First-principles data

Crystal  Symmetry  System  Method  Remark  Result
ZrAuIn  P63/mmc  (11-20) surface, 9.6 Å film  r²SCAN  -  surface energy 1.20 J/m²
BiCd₂O₆Sb  R3  -  GGA-PBEsol  -  mean electron effective mass 0.87 electron masses
ZrNbFe2P2  Pmn21  -  LDA  doubtful: it includes the strain energy of another functional's geometry  formation energy -1.16 eV per atom
Rh₃Sn  Fmmm  -  HSE12  -  density of states within about 0.4 eV of the Fermi level 0.633 states/eV per atom; shear modulus (Hill average) 83.77 GPa; Young's modulus (Hill average) 224.8 GPa; Poisson's ratio (Hill average) 0.342; longitudinal speed of sound in a polycrystal 5.399 km/s; transverse speed of sound in a polycrystal 2.647 km/s
Al₈Mo₂Nb  C2/m  -  r²SCAN  -  theoretical band gap 0.00 eV
Cd₄S₅Se₃Sn₂  Pm  -  HSE  -  formation energy -0.59 eV per atom
C₃N₄Nb₃Ti₄  I4mm  P atom occupying a N lattice site (next to 1 Nb and 5 Ti), 12.5% P  GGA-PBEsol  -  density of states within about 0.4 eV of the Fermi level 0.403 states/eV per atom
Cd₂SSe₄Zn₃  C2  Mg atom occupying a Zn lattice site (next to 1 S and 3 Se), 1 in 9  r²SCAN  -  substitution energy -1.25 eV
CCoN₂  P6₃/mmc  neutral antisite N on the C sublattice, 32-atom cell  r²SCAN  -  mean outward shift of the defect site's first shell of neighbours -0.002 Å; largest shift of a host atom 0.086 Å
Mn₃Ti  P3m1  -  r²SCAN  -  density of states within about 0.4 eV of the Fermi level 0.972 states/eV per atom; spin polarisation near the Fermi level 24.70 %; largest spin moment on one atom 3.440 μB
Cd₃Mg₂S₄Te (11-20) surface  R3m  4.2 Å film  PET-OMat-S (machine-learned potential)  -  surface energy 0.27 J/m²
AlHf₃N  Cmcm  W atom occupying a Hf lattice site (15-fold site), 1 in 18  PET-OMat-S (machine-learned potential)  -  substitution energy 1.40 eV